slab model of the orthorhombic Pca21 Hf$_{0.5}$Zr$_{0.5}$O$_{2}$ (010) surface (free-standing, 6 cation layers), polar axis c, Hf and Zr in alternate planes, 2×1 cell, bare, doped with 1 Ti for Hf per 53 Å² cell, dopants in the outermost cation layer | LDA on r2SCAN+rVV10 geometries (remark: not checked against measurements) | solution energy (taking up rutile TiO2 and giving off monoclinic HfO2) -0.579 eV per Ti | change on doping in the vacuum-level step (face near the dopants minus far face) -0.17 eV
amorphous indium-zinc oxide (1:1 In:Zn), O atom (bonded to 2 In and 1 Zn; 2.79 Å from the defect) at an O vacancy holding two H (charge 0; as two H on metals; the missing O was bonded to 3 In; nearest metals In at 1.9 Å, In at 2.3 Å, In at 2.4 Å, Zn at 3.2 Å and Zn at 3.3 Å) | r2SCAN (remark: such values missed their lab check; a learned potential made the glass; includes a lasting rearrangement of the glass) | quadrupole coupling C_Q of ¹⁷O 5.26 MHz | field-gradient asymmetry η 0.27
interstitial Ge atom in organosilicate glass (SiCOH) with CH3:Si = 1:1, mean over cells' lowest sites | PBEsol on r2SCAN geometries (remark: not checked against measurements; the glass is a bond-switching model) | transition level above valence band (+2/0) 1.41 eV
4H-silicon carbide (P6$_{3}$mc, #186), silicon antisite on the carbon site neighboring nitrogen at an interstitial site ($\mathrm{Si_{C}}$–$\mathrm{N_{i}}$), 4H polytype, charge +1, C1 symmetry, local vibrational mode: the 4th highest of 5, mostly of atoms other than the defect's N and Si, in a phonon gap | r2SCAN (remark: its lab check passed, but had no case like this) | harmonic wavenumber 676 cm-1 | harmonic wavenumber (³⁰Si in place of ²⁸Si at the defect's Si) 675 cm-1 | harmonic wavenumber (¹³C in place of ¹²C at a C 2.10 Å from the defect's Si) 663 cm-1
gaseous Pt(CO)2(py), name: dicarbonyl(pyridine)platinum | G0W0@ωB97X-D3(BJ)//ωB97X-D3(BJ) (remark: not checked against measurements) | binding energy of occupied level 7 (counted from the highest, with levels of like energy grouped) 12.2 eV | binding energy of occupied level 8 (counted from the highest, with levels of like energy grouped) 13.8 eV | binding energy of occupied level 9 (counted from the highest, with levels of like energy grouped) 14.6 eV | binding energy of occupied level 10 (counted from the highest, with levels of like energy grouped) 14.6 eV | binding energy of occupied level 11 (counted from the highest, with levels of like energy grouped) 15.0 eV | binding energy of occupied level 12 (counted from the highest, with levels of like energy grouped) 15.1 eV
CoCp2 adsorbed on bare hexagonal La2O3(0001), coverage 0.83 per nm², intact | ωB97M-V//r2SCAN+rVV10 (remark: not checked against measurements) | adsorption energy (negative if bound) -0.80 eV
V_O–2H complex near the a-HfO$_{2}$/a-SiO$_{2}$ interface in model 2, 1.0 Å into the amorphous HfO2 from interface 1 | HSE06 (remark: one site in one model; a metastable level; the passivant doesn't stay bonded at the defect; a nearby site is lower; a lower state of another sort isn't counted; this method missed its lab check) | transition level above valence band of amorphous HfO2 (+4/+3) 4.12 eV
rhombohedral lanthanum aluminum oxide (R-3c, #167), cobalt-on-aluminum substitution (CoAl), net spin 1 μB at charge +1 and 0 μB at charge 0 | r2SCAN (remark: such barriers missed their lab check, and real ones can be far lower) | classical capture barrier from the configuration-coordinate curves (hole capture at charge 0) 0.00 eV | Marcus capture barrier (hole capture at charge 0) 0.00 eV
amorphous Ga-Zn oxide (Ga:Zn = 1:1), O atom (bonded to 2 Ga and 1 Zn; 2.88 Å from the defect) at an O vacancy holding one H (charge +1; as H on metal; the missing O was bonded to 1 Ga and 3 Zn; nearest metals Ga at 1.9 Å, Zn at 2.1 Å, Zn at 2.7 Å, Ga at 2.8 Å and Zn at 3.1 Å) | HSE06 on r2SCAN geometries (remark: such values missed their lab check; a learned potential made the glass) | quadrupole coupling C_Q of ¹⁷O 5.92 MHz
the aqueous cleavage of the Ge-Ge bond of Ge(OGeH3)(GeH3)2-GeH3 (a cluster model of germanium under its native oxide) by OH⁻, 3 further explicit waters, etchant at 1 mol/L, direct path with no adduct | r2SCAN-D4/SMD//B3LYP-D4 (remark: this method missed its lab check; ωB97M-V's barriers for Ge and SiGe are far above those from measured etch rates) | Gibbs energy barrier at 25 °C (largest rise from the reactants or any minimum reached first) 78.2 kJ/mol | log10 of the Eyring rate per bond in s⁻¹ (25 °C, 1 mol/L of etchant) -0.9
gas-phase dissociation Ni(allyl)(hfac) → Ni(hfac) + allyl, hfac: hexafluoroacetylacetonato | PBE0-D3(BJ)//ωB97X-D3(BJ) (remark: not checked against measurements) | bond dissociation energy at 0 K 2.38 eV
polar orthorhombic Hf$_{0.5}$Zr$_{0.5}$O$_{2}$ (space group Pca2_1) with 6.25% of the cations replaced by Y and 3.12% of the anions replaced by H, stress-free, one quasi-random Hf15Zr15Y2O62H2 cell, single domain, axis 1 the long one and 3 along the polarization as counted from fluorite | PBEsol (remark: not checked against measurements) | elastic constant C44 83 GPa | elastic constant C55 81 GPa | elastic constant C66 117 GPa